tetragonal barium bismuth niobate (I4/mmm) / HSEsol / formation energy -2.4 eV/atom
tetragonal Nb2Te (P4/nmm) / r2SCAN+D4 / formation energy -0.3 eV/atom
orthorhombic scandium digermanide (Cmcm) / DFT-PBEsol / formation energy -0.7 eV/atom
Y5Os2O12 (C2/m) / DFT-r2SCAN / formation energy -3.0 eV/atom
hexagonal HoCsTe2 (P63/mmc) / r2SCAN+rVV10 / formation energy -1.7 eV/atom
trigonal FeBi2O6 (P312) / r2SCAN+U / formation energy -1.2 eV/atom
tetragonal Pd2Ti3 (P4/mmm) / DFT-r2SCAN / formation energy -0.4 eV/atom
cubic GaTcRu2 (Fm-3m) / DFT-r2SCAN / formation energy -0.1 eV/atom
hexagonal TaAgS2 (P63mc) / r2SCAN+rVV10 / formation energy -0.9 eV/atom
tetragonal CoErC (P42/mmc) / DFT-r2SCAN / formation energy -0.4 eV/atom
monoclinic Ba2CdB2O6 (C2/m) / rev-vdW-DF2 / formation energy -2.6 eV/atom
trigonal ordered Mg0.8Cd0.2Te (P3m1) / r2SCAN+rVV10 / formation energy -0.9 eV/atom